When monoclinic ordered Mg2Cd0.5Zn0.5As2 (space group Pm) (-1.5% biaxial strain in (100), no Poisson relaxation) is calculated with HSE06@PBE, the computed minimum direct energy gap is 1.176 eV. We ran DFT (PBE) on tetragonal MnFePd (space group I4mm) (applied [001]–[100] shear of +1.2%) and found that its average nearest-neighbor distance ⟨d_NN⟩ is 2.568 Å, its distance from palladium to the closest atom in its first coordination shell is 2.647 Å and its longest Pd–neighbour distance in the first coordination sphere is 2.722 Å. When monoclinic Ti3NiSi4 (space group Pm) (+2% biaxial strain parallel to (001)) is calculated with DFT (PBEsol), the longest Ti–neighbour distance in the first coordination sphere is 2.844 Å and the out-of-plane strain normal to (001) is -3.354 %. When gamma-MoC (space group P-6m2) (+1% uniaxial strain along [0001]) is calculated with MACE-MPA-0 (machine-learned potential) (remark: without LO-TO splitting), the top zone-centre optical mode is 501 cm^-1.